Calculated properties

Calculations on the thermal Ir ALD recipe on Ir(111) with an Ir(HFAC)(CO)2 dose, then a dose of O2, then one of CH3OH (doses: 10 Pa for 2 s then 100 Pa for 10 s then 100 Pa for 10 s, with 5 s purges, hfac: hexafluoroacetylacetonate) with a mean-field microkinetic model on r2SCAN+rVV10//rev-vdW-DF2 (worse than guessing on published processes) (remark: this model missed its lab check; the model has no sink for the precursor's carbon, so any that stays limits growth; self-limited growth) yield a net Ir growth per cycle (300 °C) of 2.7 atoms/nm² and a net Ir growth per cycle (400 °C) of 0.75 atoms/nm².